First-principles data

When the etch step (*O)SiF3 + HCl(g) → *OH + SiClF3(g) (HCl breaking the last Si-O back bond; once the site has reacted with 3 HF) on siloxane-terminated α-quartz SiO₂(0001), bare (1.44 nm² cell) is calculated with transition-state theory on HSE06-D3(BJ)//r2SCAN+rVV10 with a ωB97M-V cluster correction (remark: r2SCAN+rVV10 missed its lab check on barriers), the log10 of the rate of crossing the barrier in s⁻¹ (from the gas at 1 Torr, per free site, 25 °C) is -19.0, the log10 of the rate of crossing the barrier in s⁻¹ (from the gas at 1 Torr, per free site, 250 °C) is -9.9, the log10 of the rate of crossing the barrier in s⁻¹ (from the gas at 1 Torr, per free site, 600 °C) is -5.0, the log10 of the rate constant of crossing the barrier in s⁻¹ (from the adsorbed state, 25 °C) is -13.5 and the log10 of the rate constant of crossing the barrier in s⁻¹ (from the adsorbed state, 250 °C) is -3.1.
We ran transition-state theory on HSE06-D3(BJ)//r2SCAN+rVV10 with a ωB97M-V cluster correction on the etch step (*Ge)(*Si)(*SiH)GeH + HF(g) → (*Si)(*SiH)GeHF + *GeH (HF breaking the Ge-Ge back bond) on Si0.5Ge0.5(100)-(2×1), with one H on each dimer atom (at the Ge that starts bonded to H at 1.54, Si at 2.40, Si at 2.46 and Ge at 2.44 Å, whose 2.44 Å bond breaks, 1.22 nm² cell) (remark: r2SCAN+rVV10 missed its lab check on barriers; one random arrangement of the alloy) and found that its log10 of the rate of crossing the barrier in s⁻¹ (from the gas at 1 Torr, per free site, 25 °C) is -25.3, its log10 of the rate of crossing the barrier in s⁻¹ (from the gas at 1 Torr, per free site, 250 °C) is -13.1, its log10 of the rate of crossing the barrier in s⁻¹ (from the gas at 1 Torr, per free site, 600 °C) is -6.5, its log10 of the rate constant of crossing the barrier in s⁻¹ (from the adsorbed state, 25 °C) is -19.1 and its log10 of the rate constant of crossing the barrier in s⁻¹ (from the adsorbed state, 250 °C) is -5.8.